Simulation summary

When Sn on Si's site in 4H-SiC (P63mc) (4H polytype, hexagonal (h) Si site, neutral) is calculated with r2SCAN + T-matrix (remark: not checked against measurements), the resonant frequency of phonon–defect scattering is 4.7 THz.